First-principles data

| compound | symmetry | case | method | remark | result |
|---|---|---|---|---|---|
| CdZr₃ | #69 | - | PBEsol | - | volume 21.2 Å³ per atom |
| SrHI | P4/nmm | sheet, 2 layers | HSE06+D3 | - | electron affinity χ 2.26 eV |
| La2YLuO6 | R3 | - | SCAN | - | electron band mass 0.58 m0 |
| Ti5MoCu2 | I4/mmm | neutral Ti vacancy (next to 2 Cu, 4 Mo and 8 Ti), 32-atom cell, from the pure elements | PBEsol | - | formation enthalpy 1.47 eV |
| Mg2Cd3Se2Te3 | Imm2 | (100) surface, 8.9 Å film | LDA | doubtful: it includes the strain energy of another functional's geometry | surface formation energy 0.43 J m-2 |
| AuAsTe | Cm | (010) surface, 8.0 Å film | HSE06 | - | electron work function 4.57 eV |
| CaGe₂P₂ | #166 | Sn at the Ge position (SnGe), 1 of 14 replaced | rev-vdW-DF2 | doubtful: it includes the strain energy of another functional's geometry | substitution energy -0.09 eV |
| ScTaO₄ | #10 | neutral Sc monovacancy (VSc), simulation box of 24 atoms | RS-DDH | - | computed maximum bandgap in the neighbourhood of the Fermi energy 3.190 eV; computed energy gap between occupied and unoccupied states 0.000 eV; total spin magnetic moment of the cell 3 μ_B; maximum site-projected spin moment 0.419 μ_B |
| BaAu3Si | C2/m | - | HSE06 | - | density of states N(E) averaged over approximately EF ± 0.4 eV 0.382 states/eV per atom |
| Ca₂LaIn₉ | #123 | Sc at the Ca position (ScCa), 1 of 4 replaced | PET-OMAD-S (machine-learned potential) | - | substitution energy 0.09 eV |
| BaPdGa | - | (110) thin film, slab thickness of about 10 Å, indexed in the ordered cell, Ba atoms nearest the surface replaced with Ca | PBEsol | - | nearest-neighbor distance averaged over all atoms 2.636 Å; separation of the outermost nuclei along the surface normal 8.065 Å; nearest-neighbor distance between a substituted site and the rest of the film 2.720 Å |
| BaIr | #166 | - | r²SCAN | - | maximum site-projected spin moment 0.530 μ_B |